Computed values

compound; space group; system; method; remark; result; expt.
PbBaSeTe; R3m; -; PET-MAD-S 1.6 (machine-learned potential); -; bulk modulus B 38 GPa; -
AuRu3Y2; R-3m; on the lattice of Y2Ru3Cu; DFT-PBEsol; -; N(E) within ~0.2 eV of E_F 1.036 states/eV per atom; -
trinickel aluminide (Ni3Al); Cmmm; -; WC; doubtful; average Fermi velocity 2.298 10⁵ m/s; -
Ti2FeIr2CuGa2; P-4m2; -1.5% biaxial strain in the (001) plane; vdW-DF-cx; -; "N(E) within ~0.2 eV of E_F 0.523 states/eV per atom; spin polarization near E_F 18.52 %; maximum atom-resolved spin moment 0.375 μB"; -
TaGeNi12Ga2; I4/mmm; -; DFT-r2SCAN; -; "a 5.068 Å; c lattice constant 14.08 Å; density 10.08 g cm⁻³; mean nearest-neighbor separation 2.486 Å; shortest Ga–neighbor distance in the first coordination shell 2.470 Å; longest center-to-vertex distance in the Ga coordination polyhedron 2.543 Å"; -
ordered CoCl0.5I2.5; Amm2; -; r2SCAN+rVV10; -; m_h* (harmonic average over directions) 1.237 m₀; -
ordered Sn0.5Ge0.5; Pmma; -; PET-MAD-S 1.6 (machine-learned potential); -; Debye temperature (elastic) 231.5 K; -
cubic perovskite silver tantalate; -; on the lattice of KTaO3; DFT-PBEsol; -; m_e* 0.32 m₀; -
C2N4O4S3; C2/c; at 3 GPa; optB88-vdW; -; calculated E_g (direct) 1.672 eV; -
tin(II) bromide (SnBr2); P42/mnm; -; GW (G₀W₀@r2SCAN); -; calculated E_g (direct) 2.664 eV; SnBr2 (Pnma): band gap 3.4 eV
CrLi3O3H3; R3; -; DFT-HSE06; -; "calculated E_g (direct) 3.209 eV; m_h* (harmonic average over directions) 2.929 m₀"; -
Pd2ZrBaSb2; P-3m1; +3% biaxial strain in the (0001) plane; DFT-r2SCAN; -; "a 4.718 Å; c lattice constant 8.024 Å; density 7.351 g cm⁻³; mean nearest-neighbor separation 2.946 Å; shortest Sb–neighbor distance in the first coordination shell 2.796 Å; longest center-to-vertex distance in the Sb coordination polyhedron 3.549 Å"; -